Calculated properties

Q: What does DFT-r2SCAN give for SnNiMn (#63)?
A: The net magnetic moment is 0.00 μB/atom.

Task: estimate the DFT-r2SCAN result for LiGeS (#164).
Answer: net magnetic moment 0.00 μB/atom

Task: estimate the DFT-r2SCAN result for Mg5O4(O2) (I4/mmm).
Answer: net magnetic moment 0.00 μB/atom

Q: What does vdW-DF3-opt2 give for Ta2CBi2S2 (#166)?
A: The net magnetic moment is 0.00 μB/atom.

Task: estimate the HSE06+D3 result for Sn2HfS6 (#162).
Answer: net magnetic moment 0.00 μB/atom

Q: What does r2SCAN+rVV10 give for MgCd5As4 (Pmmn)?
A: The net magnetic moment is 0.00 μB/atom.

Q: What does r2SCANh give for AcAs (Fm-3m)?
A: The net magnetic moment is 0.00 μB/atom.

Task: estimate the r2SCAN+rVV10 result for In2Zn4As3I5 (#38).
Answer: net magnetic moment 0.00 μB/atom

Task: estimate the r2SCAN+rVV10 result for HfFe2Ge (#225).
Answer: net magnetic moment 0.00 μB/atom

Q: What does r2SCAN+rVV10 give for H4BN (Amm2)?
A: The net magnetic moment is 0.00 μB/atom.

Task: estimate the DFT-r2SCAN result for AlSc6CoO12 (#148).
Answer: net magnetic moment 0.00 μB/atom

Q: What does DFT-r2SCAN give for Tl2O (#164)?
A: The net magnetic moment is 0.00 μB/atom.

Q: What does r2SCAN+rVV10 give for 3R-WSe2 (R3m)?
A: The net magnetic moment is 0.00 μB/atom.

Q: What does DFT-r2SCAN give for TaMn2 (Fd-3m)?
A: The net magnetic moment is 0.00 μB/atom.

Task: estimate the DFT-HSE06 result for MgNb2O4 (Pnnm).
Answer: net magnetic moment 0.00 μB/atom

Q: What does r2SCAN+rVV10 give for ordered SiTe0.5S0.5 (#1)?
A: The net magnetic moment is 0.00 μB/atom.